Calculated properties

A neutral W antisite on the Ta site in TaW₂Mo₃ (space group P4/mmm, no. 123) (24-atom supercell, elemental reference states) was studied in PET-OMat-S (machine-learned potential), where its formation energy equals 0.42 eV. A (010)-oriented surface of BaCoO₃ (space group Cmcm, no. 63) (9.6 Å thick film) was studied in PBEsol (remark: doubtful: the cells may be in different spin or electronic states, so their differences needn't come from the stated change), where its magnetic moment equals 0.20 μB per atom.